Computed values

TaSi2 (space group P3212), Li substituting for Si, 1 in 18; r²SCAN; substitution energy E_sub: 0.89 eV
wurtzite ZnTe (space group P63mc), Sn substituting for Zn, 1 in 18; rVV10 (remark: doubtful: it includes the strain energy of another functional's geometry); substitution energy E_sub: 1.40 eV
BaSbAs (space group P3m1), Si substituting for As, 1 in 9; optB88-vdW (remark: doubtful: it includes the strain energy of another functional's geometry); substitution energy E_sub: 0.84 eV
chalcopyrite SnZnAs2 (space group I-42d), scandium atom occupying a zinc lattice site, substituted fraction x = 1/8; TM (remark: doubtful: it includes the strain energy of another functional's geometry); substitution energy E_sub: -0.36 eV
Pt2B (space group P6_3/mmc), iridium atom occupying a platinum lattice site, substituted fraction x = 1/16; LDA (remark: doubtful: it includes the strain energy of another functional's geometry); substitution energy E_sub: 0.21 eV
rhombohedral Sb, copper substitutional, substituted fraction x = 1/32; HSE06 (remark: doubtful: this method may have relaxed the cell to another structure than the given one); substitution energy E_sub: 0.94 eV
ScGeTaO6 (space group P4_2nm), hafnium atom occupying a scandium lattice site, substituted fraction x = 1/4; HSE06 (remark: doubtful: it includes the strain energy of another functional's geometry); substitution energy E_sub: 1.02 eV
1T-PdTe2, gold atom occupying a palladium lattice site, substituted fraction x = 1/9; PET-OMat-S (machine-learned potential); substitution energy E_sub: 0.75 eV